Simulation summary

* HfO8Sn3 [P2/m, monoclinic]: LAK (remark: doubtful: it includes the strain energy of another functional's geometry) ΔEf -2.52 eV atom⁻¹
* CNi8O [P4/mmm, tetragonal], spins alternating (110) planes: DFT-PBEsol net magnetization 0.23 μ_B/atom
* Ge3Sn3N8 [P-6]: PET-OMat-S (machine-learned potential) ΔEf 0.12 eV atom⁻¹
* VNbSi4 [C2/m]: AM05 (remark: doubtful: the average over energy may be far from the value at the Fermi level itself, and can even change the other way) average DOS within approximately ±0.2 eV of the Fermi level 0.356 states/eV per atom
* Cd4MgO5 [Cm, monoclinic]: DFT-r2SCAN calculated smallest direct gap 0.549 eV
* CdO4Sn2Zn [P4/nmm, tetragonal]: r2SCAN+D3(BJ) ΔEf -1.22 eV atom⁻¹
* Al3AsSb2 [P-4m2], +1.5% uniaxial strain along [001]: DFT-PBE effective mass of electrons 0.10 m₀
* δ-HfN: PW91 ΔEf -1.80 eV atom⁻¹ [measured: formation enthalpy -369.4 kJ/mol (NaCl type)]
* Ga2SbCl [R-3m]: PET-OMat-S (machine-learned potential) c11 33.94 GPa, c12 29.65 GPa, c13 20.21 GPa, c33 43.64 GPa, c44 -8.30 GPa
* CoS2Sb6 [P-62m, hexagonal]: DFT-r2SCAN calculated electronic band gap 0.00 eV
* Al10NbW [P312, trigonal]: WC (remark: doubtful) average DOS within approximately ±0.4 eV of the Fermi level 0.310 states/eV per atom
* AlInSb2 [P3m1, trigonal]: DFT-PBEsol elastic Debye temperature θD 231.6 K